{"formula": "CH₃(ads) on PhEt/Ru(0001) (PhEt coverage 1.3 nm⁻²)", "case": "1.59 nm² cell, PhEt: ethylbenzene", "xc": "r2SCAN+rVV10//rev-vdW-DF2", "remark": "the same calculation in rev-vdW-DF2 missed its lab check on clean surfaces", "adsorption energy (negative if bound) [eV]": -2.26}
{"formula": "tetragonal (P42/nmc) HfO2 with Si on 6.25% of the cation sites", "case": "clamped to the polar phase's (001) plane at -1% biaxial strain, in its own lowest orientation, one quasi-random Hf30Si2O64 cell", "xc": "HSE06 on r2SCAN+rVV10 geometries", "remark": "not checked against measurements; the tetragonal cell is distorted, and is tetragonal only on average", "calculated band gap (counting any defect levels) [eV]": 6.14}
{"formula": "Si(110):H with one H on every top-layer Si atom, plus 3.2 adsorbed H per nm²", "case": "reaction H(g) → H(surface), cell area 1.25 nm²", "xc": "HSE06//r2SCAN+rVV10", "remark": "r2SCAN+rVV10 missed its lab check on metals; a rebuilt layer, which a real surface needn't reach", "mean reaction energy (from zero up to this coverage) [eV]": -2.17}
{"formula": "amorphous Al₂O₃ with 7.2 OH per 100 Å² of surface", "case": "tricarbonyl(trimethylenemethane)ruthenium adsorbed on a full inhibitor layer of (dimethylamino)trimethylsilane (bound by SiMe3(NMe2) + H* → SiC3H9* + C2H7N; 2.7 per nm²), supercell area of 1.11 nm²", "xc": "transition-state theory on rev-vdW-DF2//r2SCAN+rVV10", "remark": "not checked against measurements; one patch of a glass that a learned potential made; the slab has a lower form; with estimated vibrations", "log10 of the rate constant of molecular desorption in s⁻¹ (150 °C)": 12.1}
{"formula": "Ir(111) surface with a 1/4 ML (2×2) oxygen overlayer in fcc hollow sites", "case": "Cl atom (in Cl2P; bonded to P) of reacted PCl3 (split into Cl2P (on Ir and O) and Cl (on Ir)), θ = 0.98 nm⁻²", "xc": "r2SCAN on r2SCAN+rVV10 geometries", "remark": "other products may be lower", "Bader charge of Cl (ground state) [e]": -0.54, "Bader charge of Cl (with the core hole, counting its charge) [e]": 0.04, "adsorbate's gain of Bader electrons with the core hole (which overstates the charge transfer)": 0.74}
{"formula": "amorphous SiO2 with 4.1 OH per nm²", "case": "tetrakis(dimethylamido)hafnium adsorbed on a full inhibitor layer of 1,2,4-triazole (bound by triazole + OH* → C2H2N3* + H2O; 3.4 per nm²), 1.45 nm² cell", "xc": "ωB97M-V//r2SCAN+rVV10", "remark": "not checked against measurements; one patch of a glass that a learned potential made; the slab has a lower form", "molecular adsorption energy (negative if bound) [eV]": -1.19}
{"formula": "CNC(CH₃)NC* → CNC(CH₂)NC* + H* on Rh(111) precovered with 9.9 O/nm²", "case": "A = 1.01 nm²", "xc": "r2SCAN+rVV10//rev-vdW-DF2", "remark": "the same calculation in rev-vdW-DF2 missed its lab check on clean surfaces' barriers; the layer rearranges into a higher form than its reference, and a lower one may exist; the search may have missed a lower arrangement of the layer; the slab's lower magnetic state isn't used", "activation barrier from the adsorbed reactant [eV]": 2.33, "reverse activation barrier from the separately adsorbed products [eV]": 1.08, "energy of the transition state less that on the clean surface, both relative to the gas [eV]": 2.54}
{"formula": "amorphous InGaZnO4 of low density (5.53 g/cm³)", "case": "O atom (bonded to 1 In and 3 Zn at 1.94 to 2.12 Å), defect-free, quenched sample 7", "xc": "r2SCAN with semicore states", "remark": "such values missed their lab check; a learned potential made the glass", "quadrupole coupling C_Q of ¹⁷O [MHz]": 3.30}
{"formula": "gaseous c-Si5H10", "case": "name: cyclopentasilane", "xc": "B2GP-PLYP-D3(BJ)//ωB97X-D3(BJ)", "remark": "not checked against measurements", "anion vertical detachment energy [eV]": 0.49}
{"formula": "lutetium-doped wurtzite Ga₀.₇₅Sc₀.₂₅N (4.17% of cation sites)", "case": "zero stress, single Ga₃₄Sc₁₂Lu₂N₄₈ SQS, homogeneous polarization switching via the nonpolar h-BN-like phase", "xc": "r2SCAN+rVV10", "remark": "not checked against measurements", "switching barrier [meV per formula unit]": 240.2, "energy of the reversed state relative to the start, with the dopants left in place [meV per formula unit]": 3.8, "spontaneous polarization (half the charge switched along c) [μC/cm²]": 118.2}
{"formula": "monoclinic hafnia", "case": "iron substituting for hafnium, lowest-energy structure taken separately for each charge", "xc": "DD-r2SCAN", "remark": "the spin is unsure; the supercell may bias an open shell's anisotropy; not checked against measurements", "slope of the formation energy with tensile biaxial strain in the (001) plane (charge 0) [meV/%]": 116, "slope of the formation energy with tensile strain under uniaxial stress along [100] (charge 0) [meV/%]": 15}
{"formula": "dissociation of OCH₂CF₃ into CF₃CH₂ and O in the gas phase", "case": "parent molecule: 2,2,2-trifluoroethoxyl radical", "xc": "ωB97M-V//ωB97X-D3(BJ)", "remark": "not checked against measurements", "bond dissociation energy at 0 K [eV]": 3.95}
{"formula": "wurtzite BeO with Mg on 4.17% of the cation sites", "case": "stress-free, one quasi-random Be46Mg2O48 cell", "xc": "GGA-PBEsol", "remark": "not checked against measurements", "electromechanical coupling kt² [%]": 1.0}
{"formula": "monoanion [MoO₂(C₂H₂O₄)(C₂O₄)(OH)]⁻ in water solution", "case": "distorted octahedral, singlet, ligand bound by 3 carboxyl O, protonated at carboxyl O ×2; ligand, in any protonation state: oxalate", "xc": "B3LYP-D4/C-PCM with no outer waters", "highest harmonic wavenumber [cm-1]": 3739}
{"formula": "conversion of adsorbed cyclo[CCCHCHCH] to adsorbed CCHCHCHC on Al₃Sc(111) terminated by both Al and Sc", "xc": "r2SCAN+rVV10//rev-vdW-DF2", "remark": "not checked against measurements", "reaction energy (each species adsorbed separately) [eV]": 0.81}
{"formula": "hydroxylated monoclinic ZrO₂(-111) with 4.5 bridging OH nm⁻²", "case": "reaction [C4H10O3P]H* + Hf(NMe2)4 → [C4H10O3P]Hf(NMe2)3* + HNMe2 (Hf(NMe2)4 = tetrakis(dimethylamido)hafnium) at a full inhibitor layer of butylphosphonic acid (bound by BuPO3H2 + OH* → PC4H10O3* + H2O; 4.5 per nm²), less one molecule per cell,, supercell area 1.33 nm², p_gas = 10 Pa", "xc": "transition-state theory on optB88-vdW//r2SCAN+rVV10", "remark": "not checked against measurements; a chelated product may be lower; the reference layer relaxed to a lower form; with estimated vibrations", "Arrhenius activation energy of desorption of the gaseous product (250 °C) [eV]": 0.84, "log10 of the rate constant of desorption of the gaseous product in s⁻¹ (250 °C)": 11.4}
{"formula": "interstitial N at a high-Σ asymmetric grain boundary in bcc Mo (Σ75, (3 -4 0)/(2 -11 10), 52.2°)", "case": "site at rank 76 of 147 in descending stability according to a machine-learned interatomic potential, solute atoms per area 0.67 nm⁻²", "xc": "GGA-PBEsol", "remark": "not checked against measurements", "segregation energy from its most stable site in bulk Mo (negative if bound) [eV]": -0.93}
{"formula": "amorphous InGaZnO_x (In/Ga/Zn molar ratio 2/1/1)", "case": "O atom (bonded to 4 In at 2.15 to 2.47 Å), non-defective cell, melt-quench realization 7", "xc": "r2SCAN with semicore states", "remark": "such values missed their lab check; a learned potential made the glass", "quadrupole coupling C_Q of ¹⁷O [MHz]": -1.50}
{"formula": "elementary step SiO* → O* + Si* on the Si-terminated TaSi₂(10-12) slab", "xc": "harmonic transition-state theory on RPBE//rev-vdW-DF2", "remark": "the surface itself rearranges", "log10 of the backward rate constant in s⁻¹ (300 °C, per site at unit coverages)": 5.3}
{"formula": "α-AlF₃(01-12) carrying one AlF₃ adspecies", "case": "reaction Al* + F* + CH4(g) → Al(CH3)* + HF(g) at the added Al atom (originally bonded to 5 F), cell area 1.92 nm²", "xc": "ωB97M-V//r2SCAN+rVV10", "remark": "not checked against measurements", "reaction energy of the ligand's uptake [eV]": 1.77}
{"formula": "bare TiN(100) surface", "case": "reaction [C4H9S]* + ZrCl4 → Cl* + [C4H9S]ZrCl3* at a full inhibitor layer of butanethiol (bound by BuSH → C4H9S* + ½ H2; 5.6 per nm²), less one molecule per cell,, supercell area 1.78 nm², p_gas = 10 Pa", "xc": "transition-state theory on optB88-vdW//r2SCAN+rVV10", "remark": "not checked against measurements; from a constrained structure, not a true saddle; in the adsorbed product the ligand only bridges to the surface; other bonds change too; the reference layer relaxed to a lower form; with estimated vibrations", "log10 of the reverse rate constant in s⁻¹ (250 °C)": -3.8}
{"formula": "Si-N bond breaking by H2O, with assistance from H₃PO₄, in the water-solvated Si(NH₂)₃-N(CH₃)SiH₃ cluster model of SiCN", "case": "3 additional explicit H₂O, etchant at 1 mol L⁻¹, associative reaction path", "xc": "LC-ωPBE-D3(BJ)/SMD//B3LYP-D4", "remark": "this method missed its lab check; probably overstates the barrier, as another protonated group would leave first; rough, as its top isn't a saddle; B3LYP-D4 and ωB97M-V disagree, so the saddle may be misplaced; ωB97M-V's Si-N barriers are far below those from measured etch rates", "Gibbs energy barrier at 25 °C (largest rise from the reactants or any minimum reached first) [kJ/mol]": 84.8, "log10 of the Eyring rate per bond in s⁻¹ (25 °C, 1 mol/L of etchant)": -2.1}
{"formula": "C2H6 adsorbed on Si-terminated hexagonal MoSi2(10-11)", "xc": "detailed balance with unit sticking on optB88-vdW//rev-vdW-DF2", "remark": "the same calculation in rev-vdW-DF2 missed its lab check on binding energies", "log10 of the desorption rate constant in s⁻¹ (200 °C)": 11.0, "log10 of the desorption rate constant in s⁻¹ (300 °C)": 11.4, "log10 of the desorption rate constant in s⁻¹ (400 °C)": 11.6}
{"formula": "Mg-substituted m-phase HfO₂ (P21/c) with a Mg cation fraction of 3.12% and a compensating O-vacancy fraction of 1.56%", "case": "in-plane lattice fixed to the polar phase's (001) plane at -3% biaxial strain, most stable orientation of this phase, one Hf₃₁MgO₆₃ special quasirandom structure", "xc": "r2SCAN+rVV10", "remark": "not checked against measurements", "energy relative to the polar Pca21 film [meV per formula unit]": -34.7}